{"compound": "MgZnO2", "space_group": "Pmn21", "system": "(100) surface, 8.3 Å film", "method": "DFT (PBE)", "mean distance to the nearest neighbour [Å]": 1.942, "distance between the film's outermost nuclei [Å]": 6.619, "shortest distance between two atoms [Å]": 1.888}
{"compound": "ThCr2Si2-type Co₂LaP₂(101) surface", "system": "3.5-Å-thick slab", "method": "DFT (PBEsol)", "mean distance to the nearest neighbour [Å]": 2.288, "distance between the film's outermost nuclei [Å]": 2.345, "shortest distance between two atoms [Å]": 2.125}
{"compound": "Pb₅S₂Se₃(110) surface", "space_group": "C2/m, no. 12", "system": "12.3-Å-thick slab", "method": "DFT (PBE)", "mean distance to the nearest neighbour [Å]": 2.848, "distance between the film's outermost nuclei [Å]": 11.03, "shortest distance between two atoms [Å]": 2.668}
{"compound": "AlScAs₂(112̄0) surface", "space_group": "R3̄m, no. 166", "system": "5.7-Å-thick slab", "method": "DFT (PBE)", "mean distance to the nearest neighbour [Å]": 2.612, "distance between the film's outermost nuclei [Å]": 3.983, "shortest distance between two atoms [Å]": 2.555}
{"compound": "4H-Ag(0001) surface", "space_group": "P6₃/mmc, no. 194", "system": "4.8-Å-thick slab", "method": "DFT (PBE)", "mean distance to the nearest neighbour [Å]": 2.914, "distance between the film's outermost nuclei [Å]": 2.376, "shortest distance between two atoms [Å]": 2.914}
{"compound": "Cu₂Co₃(001) surface", "space_group": "C2/m, no. 12", "system": "11.8-Å-thick slab", "method": "DFT (PBEsol)", "mean distance to the nearest neighbour [Å]": 2.398, "distance between the film's outermost nuclei [Å]": 10.95, "shortest distance between two atoms [Å]": 2.352}
{"compound": "InBP₂(112̄0) surface", "space_group": "P3m1, no. 156", "system": "5.5-Å-thick slab", "method": "DFT (PBE)", "mean distance to the nearest neighbour [Å]": 2.097, "distance between the film's outermost nuclei [Å]": 4.329, "shortest distance between two atoms [Å]": 1.907}
{"compound": "chalcopyrite CuGaSe2", "space_group": "I-42d", "system": "(110) surface, 7.9 Å film", "method": "DFT (PBEsol)", "mean distance to the nearest neighbour [Å]": 2.361, "distance between the film's outermost nuclei [Å]": 6.670, "shortest distance between two atoms [Å]": 2.309}